GFN1-xTB (tight binding) run on ordered Al0.5Ga0.5P (P-4m2, #115) finished: alloy formation enthalpy from the F-43m parent compounds GaP and AlP = -46.37 meV atom⁻¹